According to r²SCAN, arsenopyrite-type FeSbS(0 1 0) (without spin polarization) has a surface energy γ of 1.02 J/m2.
At the r²SCAN level, the (010) surface of La2Ru5B4 (space group Fmmm) shows a surface energy γ of 1.49 J/m2.
According to r²SCAN, Rb₂SiS₃(1 1 -1) (space group #12) has a surface energy γ of 0.17 J/m2.
According to r²SCAN, the (0001) surface of D019 Fe3Ge (space group P63/mmc) has a surface energy γ of 1.64 J/m2.